Task: estimate the r²SCAN result for vanadium trialuminide (VAl3) (space group I4/mmm, tetragonal) (D022 structure, [001] tensile loading, all other stress components relaxed to zero) (remark: run without spin, though a magnetic state lies lower at the highest stress; past the first instability in r2SCAN).
Answer: V-Al bond length (most elongated bond of this type) under a tensile strain of 17.5% 3.044 Å, V-Al bond length (most elongated bond of this type) under a tensile strain of 20% 3.084 Å, V-Al bond length (most elongated bond of this type) under a tensile strain of 22.5% 3.125 Å, V-Al bond length (most elongated bond of this type) under a tensile strain of 25% 3.165 Å, V-Al bond length (most elongated bond of this type) under a tensile strain of 27.5% 3.206 Å and V-Al bond length (most elongated bond of this type) under a tensile strain of 30% 3.248 Å